First-principles data

crystal; symmetry; functional; result
hexagonal palladium silicide; P-62m; PBEsol; compression modulus 204 GPa
PtSiS; Pca21; HSE06; theoretical smallest direct band-gap energy Eg,dir 2.35 eV